{"formula": "CsRbHCl(112̄0)", "sg": "R3m, no. 160", "case": "thickness t = 6.8 Å", "xc": "HSE06 hybrid DFT", "calculated energy band gap [eV]": 3.3}
{"formula": "TiSnS₄(010)", "sg": "P2₁/c, no. 14", "case": "thickness t = 9.2 Å", "xc": "DFT-LDA", "remark": "doubtful: it includes the strain energy of another functional's geometry", "surface energy γ [J m⁻²]": 0.0}
{"formula": "Y₄N₂S₂Se(010)", "sg": "C2/m, no. 12", "case": "thickness t = 7.6 Å", "xc": "AM05", "electron affinity [eV]": 2.4}
{"formula": "SrCuGe", "sg": "P4/nmm", "case": "neutral Sr-on-Cu antisite, 24-atom cell, from the pure elements", "xc": "r2SCAN+SOC", "remark": "doubtful: it includes the strain energy of another functional's geometry", "defect formation enthalpy ΔHf [eV]": 1.9}
{"formula": "CaPd2SiP", "sg": "I4mm", "case": "neutral Si vacancy, 25-atom cell", "xc": "r2SCAN meta-GGA", "average outward displacement of the defect's nearest neighbors [Å]": 0.127, "largest displacement of a host atom [Å]": 0.159}
{"formula": "Rh₂CuGe", "sg": "Fm3̄m, no. 225", "case": "Fe-for-Rh substitution (Fe_Rh), 1/16 substitution", "xc": "r2SCAN+rVV10", "degree of spin polarisation around EF [%]": -20.19, "total spin magnetic moment of the cell [μB]": 3.039, "highest spin moment of any atom [μB]": 3.015}
{"formula": "RuRhCo", "sg": "I4mm, no. 107", "case": "neutral vacancy on the Rh sublattice (V_Rh), 27-site supercell, all Δμ = 0 relative to the elemental phases", "xc": "r2SCAN+rVV10", "remark": "doubtful: it includes the strain energy of another functional's geometry", "defect formation enthalpy ΔHf [eV]": 2.4}
{"formula": "Ge₃Sn₃Si₂", "sg": "Cm, no. 8", "xc": "DFT (PBEsol)", "E_form [eV/atom]": 0.1}
{"formula": "MgTaRu₂(110)", "sg": "Fm3̄m, no. 225", "case": "thickness t = 8.8 Å", "xc": "r2SCAN meta-GGA", "mean nearest-neighbour distance [Å]": 2.593, "film thickness measured between the outermost atomic centers [Å]": 7.182, "closest atom–atom distance [Å]": 2.531}
{"formula": "MnCo2Sn", "sg": "Fm-3m", "case": "Ga substituting for Sn, 25% Ga", "xc": "HSE06 hybrid DFT", "average DOS within approximately ±0.4 eV of the Fermi level [states/eV per atom]": 0.463, "degree of spin polarisation around EF [%]": -53.57, "total spin magnetic moment of the cell [μB]": 30.55, "highest spin moment of any atom [μB]": 4.185}
{"formula": "Cu₂Al₅", "case": "slab cut parallel to the (101) plane, thickness ≈ 8 Å, Co substituted for the outermost Cu", "xc": "PBEsol+DMFT", "largest lasting magnetic moment of any d shell in the paramagnetic regime [μB]": 0.725, "largest equal-time local magnetic moment of any d shell [μB]": 1.495, "QP mass enhancement": 1.647}
{"formula": "K₂CdSnS₄(100)", "sg": "I4̄, no. 82", "case": "thickness t = 10.9 Å", "xc": "DFT-LDA", "IP [eV]": 5.6}
{"formula": "lead sesquioxide(001)", "sg": "P2₁/c, no. 14", "case": "thickness t = 14.4 Å", "xc": "r2SCAN+rVV10", "IP [eV]": 5.7}
{"formula": "Sc8CS4", "sg": "R-3m", "xc": "DFT-LDA", "average DOS within approximately ±0.4 eV of the Fermi level [states/eV per atom]": 0.591}
{"formula": "Mg₂Ir₅AlB₂", "sg": "P4/mbm, no. 127", "xc": "DFT-LDA", "average DOS within approximately ±0.4 eV of the Fermi level [states/eV per atom]": 0.309}
{"formula": "Mg₂CdZn₂Se₅", "sg": "P1, no. 1", "case": "neutral vacancy on the Se sublattice (V_Se) (next to 4 Mg), 30-atom supercell", "xc": "DFT (PBEsol)", "average outward displacement of the defect's nearest neighbors [Å]": -0.290, "largest displacement of a host atom [Å]": 0.331}
{"formula": "FeIr₆Pt", "sg": "P4/mmm, no. 123", "case": "Ru-for-Ir substitution (Ru_Ir) (next to 2 Fe, 8 Ir and 2 Pt), 1/24 substitution", "xc": "r2SCAN+rVV10", "remark": "doubtful: it includes the strain energy of another functional's geometry", "ΔE_sub [eV]": 0.0}
{"formula": "Sc₃Pd₂Zn(110)", "sg": "P4/mmm, no. 123", "case": "thickness t = 9.3 Å", "xc": "HSE06 hybrid DFT", "remark": "doubtful: it includes the strain energy of another functional's geometry", "surface energy γ [J m⁻²]": 1.3}
{"formula": "MgSn2", "sg": "C2/m", "case": "(001) surface, 8.6 Å film", "xc": "BLYP", "calculated energy band gap [eV]": 0.0}
{"formula": "AcFI2", "case": "Br substituting for I in a sheet, 1 in 18", "xc": "HSE06 hybrid DFT", "electron affinity [eV]": 2.9}
{"formula": "CsAgO", "sg": "I4/mmm, no. 139", "case": "neutral vacancy on the Cs sublattice (V_Cs), 36-atom supercell", "xc": "r2SCAN+D3(BJ)", "total spin magnetic moment of the cell [μB]": 1, "highest spin moment of any atom [μB]": 0.114}
{"formula": "PdCuIn₄", "sg": "I422, no. 97", "xc": "r2SCAN+SOC", "average DOS within approximately ±0.4 eV of the Fermi level [states/eV per atom]": 0.372}
{"formula": "Ba₂LiAgCu₂As₄", "sg": "P4̄m2, no. 115", "xc": "r2SCAN+SOC", "calculated energy band gap [eV]": 0.0}
{"formula": "Fe2Co3Pt2Ni", "sg": "C2", "xc": "HSE12s", "remark": "doubtful: the cells may be in different spin or electronic states, so their differences needn't come from the stated change", "average DOS within approximately ±0.4 eV of the Fermi level [states/eV per atom]": 0.294, "degree of spin polarisation around EF [%]": -29.04, "highest spin moment of any atom [μB]": 3.422}